- VZnCd2Pb3 (C2/m): PBEsol (remark: not the ground state) mean distance from the Pb site to its 10 nearest neighbours 3.122 Å